single Mg adatom on the Ag(111) surface | RPBE (remark: the same calculation in r2SCAN+rVV10 missed its lab check on metal adatoms) | adatom adsorption energy, E_ads = E(slab+atom) − E(slab) − E(atom): -0.894 eV
single Zn adatom on the Ir(100) surface | PBEsol (remark: the same calculation in r2SCAN+rVV10 missed its lab check on metal adatoms) | adatom adsorption energy, E_ads = E(slab+atom) − E(slab) − E(atom): -2.886 eV